At the r2SCAN meta-GGA level, Cl substituting for Cu at the metastable form of the coincidence interface of Al-terminated θ-CuAl2(001) with Ta-terminated WC-type TaN(0001) (one solute atom per 1.08 nm², matched at 3:15 surface cells, rotated by 15°, TaN strained by 0.1% and -3.7%) (remark: not checked against measurements; an idealized interface, with no sites tried inside the TaN; the clean interface may be only metastable; may depend strongly on the coverage; the fracture surfaces are metastable; the host has moments that may be an artifact; the conductor would break within itself first) shows a free-surface segregation energy from its most stable form, off the lattice sites beside an empty Cu site, in bulk CuAl2 (negative if bound) (solute on the CuAl2 fracture surface) of -5.35 eV.